At the GGA-PBE level, vanadium dioxide(R) shows a near-Fermi-level density of states (DOS, window half-width ≈ 0.4 eV) of 0.544 states/eV per atom, a spin polarization near the Fermi level of 85.25 % and a maximum atom-resolved spin moment of 0.839 Bohr magnetons.
According to r2SCAN meta-GGA, W_V in orthorhombic Si2 Ti1 V1 in Pmmm, orthorhombic (12.5% W doping) has a near-Fermi-level density of states (DOS, window half-width ≈ 0.4 eV) of 0.616 states/eV per atom.
According to MS2, neutral Va_Ga (next to 6 Ga) in rhombohedral C2 Ga13 in R-3m, rhombohedral (cell size N_atoms = 30) (remark: doubtful) has a near-Fermi-level density of states (DOS, window half-width ≈ 0.4 eV) of 0.340 states/eV per atom.
According to GGA-PBE, orthorhombic ordered WGe0.5Si1.5 in Cmmm, orthorhombic has a near-Fermi-level density of states (DOS, window half-width ≈ 0.4 eV) of 0.155 states/eV per atom.
At the GGA-PBE level, NbSiC2 in R3m shows a near-Fermi-level density of states (DOS, window half-width ≈ 0.4 eV) of 0.407 states/eV per atom.
At the GFN1-xTB (tight binding) level, triclinic C1 Si7 in P1, triclinic (-0.75% biaxial strain in the (001) plane, indexed on the ordered cell) shows a near-Fermi-level density of states (DOS, window half-width ≈ 0.4 eV) of 0.100 states/eV per atom.
According to PBE+rVV10L, L12 WCo3 has a near-Fermi-level density of states (DOS, window half-width ≈ 0.4 eV) of 0.774 states/eV per atom, a spin polarization near the Fermi level of -11.77 % and a maximum atom-resolved spin moment of 0.331 Bohr magnetons.
At the revTPSS level, Bi_Nb (next to 6 N) in trigonal C1 N3 Nb2 Ta2 in P3m1, trigonal (25% Bi doping) shows a near-Fermi-level density of states (DOS, window half-width ≈ 0.4 eV) of 0.412 states/eV per atom.
At the GGA-PBE level, As_Ge in rhombohedral ordered Ge0.125Si0.875 in R3, rhombohedral (1 out of 4) shows a near-Fermi-level density of states (DOS, window half-width ≈ 0.4 eV) of 0.184 states/eV per atom.
According to GGA-PBE, a neutral Si interstitial in ScNbSi2 in Pmc21 (32-atom cell) has a near-Fermi-level density of states (DOS, window half-width ≈ 0.4 eV) of 0.385 states/eV per atom.
According to PBE+D3(BJ), Nb2W2Se7Te in Cm (remark: doubtful) has a near-Fermi-level density of states (DOS, window half-width ≈ 0.4 eV) of 0.466 states/eV per atom.
At the r2SCAN meta-GGA level, Ti4VCN4 in R3m shows a near-Fermi-level density of states (DOS, window half-width ≈ 0.4 eV) of 0.451 states/eV per atom.
According to DFT-LDA, cubic Cs2 Cu1 F6 in Fm-3m, cubic (remark: doubtful) has a near-Fermi-level density of states (DOS, window half-width ≈ 0.4 eV) of 0.380 states/eV per atom and a spin polarization near the Fermi level of 62.94 %.
According to GGA-PBEsol, Mg_In in orthorhombic In1 Li1 O1 in Cmmm, orthorhombic ((110) biaxial strain ε∥ = -0.8% (ordered-cell indexing), 1 of 8 sublattice sites) has a near-Fermi-level density of states (DOS, window half-width ≈ 0.4 eV) of 0.169 states/eV per atom.
At the DFT-LDA level, Mn_Ni (next to 1 Bi, 2 In, 6 Ni and 2 Sb) in orthorhombic Bi1 In2 Ni6 Sb1 in Pmm2, orthorhombic (16.7% Mn doping) shows a near-Fermi-level density of states (DOS, window half-width ≈ 0.4 eV) of 0.746 states/eV per atom, a spin polarization near the Fermi level of -13.63 %, a net magnetic moment of the simulation cell (spin only) of 2.891 Bohr magnetons and a maximum atom-resolved spin moment of 2.335 Bohr magnetons.
At the DFT-LDA level, cubic Ag1 Pb1 in Pm-3m, cubic shows a near-Fermi-level density of states (DOS, window half-width ≈ 0.4 eV) of 0.385 states/eV per atom.
According to rev-vdW-DF2, neutral Va_Se (next to 1 Hf and 2 Sn) in monoclinic Hf1 Se2 Sn1 Te2 in Pm, monoclinic (cell size N_atoms = 24) has a near-Fermi-level density of states (DOS, window half-width ≈ 0.4 eV) of 0.303 states/eV per atom.
At the SCAN level, monoclinic ordered Ta0.6Nb0.4 in C2/m, monoclinic shows a near-Fermi-level density of states (DOS, window half-width ≈ 0.4 eV) of 1.264 states/eV per atom.
According to GGA-PBEsol, C_N (next to 1 Hf, 1 Nb and 4 Zr) in monoclinic Hf2 N6 Nb1 Zr3 in P2/m, monoclinic (1 out of 12) has a near-Fermi-level density of states (DOS, window half-width ≈ 0.4 eV) of 0.316 states/eV per atom.
According to GGA-PBE, trigonal Co2 Ni1 Si3 V3 in P3m1, trigonal has a near-Fermi-level density of states (DOS, window half-width ≈ 0.4 eV) of 0.582 states/eV per atom, a spin polarization near the Fermi level of 11.50 % and a maximum atom-resolved spin moment of 0.340 Bohr magnetons.
According to GGA-PBEsol, Cd_Ca in orthorhombic Ca2 Cu6 P5 in Fmmm, orthorhombic (1 out of 4) (remark: doubtful: it relaxed to a cell whose proportions differ from the given one's by over 8%) has a near-Fermi-level density of states (DOS, window half-width ≈ 0.4 eV) of 0.249 states/eV per atom.
According to WC, neutral Va_Ru (site 2 of 3) in orthorhombic Al6 Cu1 Ru5 in Cmmm, orthorhombic (cell size N_atoms = 24) has a near-Fermi-level density of states (DOS, window half-width ≈ 0.4 eV) of 0.410 states/eV per atom.
At the r2SCAN meta-GGA level, neutral H_i in C16 Zr2Ni in I4/mcm, tetragonal (cell size N_atoms = 24) shows a near-Fermi-level density of states (DOS, window half-width ≈ 0.4 eV) of 1.004 states/eV per atom.
According to r²SCAN+SOC, Cl_C in rhombohedral C1 Hf1 N1 Nb1 in R3m, rhombohedral (1 out of 7) has a near-Fermi-level density of states (DOS, window half-width ≈ 0.4 eV) of 0.364 states/eV per atom.
At the GGA-PBE level, BaZrAl4SiGe3 in Pm (remark: doubtful: the k-mesh, or the interpolation on it, may be too coarse) shows a near-Fermi-level density of states (DOS, window half-width ≈ 0.4 eV) of 0.382 states/eV per atom.
At the GFN1-xTB (tight binding) level, Bi_Ge in trigonal ordered Si1.5Ge0.5C in P3m1, trigonal (1 out of 4) (remark: doubtful) shows a near-Fermi-level density of states (DOS, window half-width ≈ 0.4 eV) of 0.189 states/eV per atom.
At the GGA-PBEsol level, orthorhombic As2 P1 Ta3 in Cmcm, orthorhombic shows a near-Fermi-level density of states (DOS, window half-width ≈ 0.4 eV) of 0.335 states/eV per atom and an excess enthalpy over a mechanical mixture of P63/mmc TaAs and P63/mmc TaP of 6.484 meV/atom.
At the GGA-PBEsol level, rhombohedral As1 Bi1 Ga2 in R3m, rhombohedral shows a near-Fermi-level density of states (DOS, window half-width ≈ 0.4 eV) of 0.090 states/eV per atom.
At the WC level, epsilon-ditungsten carbide shows a near-Fermi-level density of states (DOS, window half-width ≈ 0.4 eV) of 0.564 states/eV per atom.
According to r2SCAN meta-GGA, HfZrFe4 in P-6m2 has a near-Fermi-level density of states (DOS, window half-width ≈ 0.4 eV) of 0.520 states/eV per atom, a spin polarization near the Fermi level of -1.71 % and a maximum atom-resolved spin moment of 2.420 Bohr magnetons.
At the PBE+D3(BJ) level, Br_Se in trigonal Pt1 Se1 Te1 in P3m1, trigonal (1 out of 9) shows a near-Fermi-level density of states (DOS, window half-width ≈ 0.4 eV) of 0.356 states/eV per atom.
According to r2SCAN meta-GGA, Br_Te (next to 3 Hf) in trigonal Hf2 Se4 Te2 Ti1 in P3m1, trigonal (25% Br doping) (remark: doubtful) has a near-Fermi-level density of states (DOS, window half-width ≈ 0.4 eV) of 0.267 states/eV per atom.